We ran r²SCAN+rVV10 on NaCdSb [P4/nmm] and found that its electron effective mass is 0.20 electron masses.
When ZnAl2HfO6 [R3] is calculated with r²SCAN+D3(BJ)-ATM, the electron effective mass is 0.47 electron masses.
We ran GGA-PBEsol on K2Sb2STe2Se [P1] and found that its electron effective mass is 0.40 electron masses.
We ran HSE on ZnSiS3 [R-3] and found that its electron effective mass is 0.54 electron masses.
When ScCuSnS3 [Ama2] is calculated with r²SCAN, the electron effective mass is 0.55 electron masses.
When MgCdAg2Sc2Te6 [P1] is calculated with r²SCAN (remark: doubtful), the electron effective mass is 0.95 electron masses.
We ran WC on NaLaAuSb [F-43m] (remark: doubtful) and found that its electron effective mass is 0.18 electron masses.
When BaSr2Sb2 [P-3m1] is calculated with vdW-DF3-opt1, the electron effective mass is 0.41 electron masses.
When Ba4Te3O [Pm-3m] is calculated with mTASK, the electron effective mass is 0.42 electron masses.
We ran TM on AcAgOTe [P4/nmm] and found that its electron effective mass is 0.20 electron masses.
When Sr2CN2F2 [P-3m1] is calculated with optPBE-vdW, the electron effective mass is 0.61 electron masses.
We ran optB88-vdW on Sr2GeI6 [R-3m] and found that its electron effective mass is 0.41 electron masses.
We ran LDA on NaMgCuSe2 [P2/c] and found that its electron effective mass is 0.36 electron masses.
When MgCdGe2P3As [P1] is calculated with LDA, the electron effective mass is 0.08 electron masses.
We ran vdW-DF3-opt2 on PbSc2HfO6 [R3] and found that its electron effective mass is 1.07 electron masses.
We ran LDA on YLuAl2O6 [R-3] and found that its electron effective mass is 0.44 electron masses.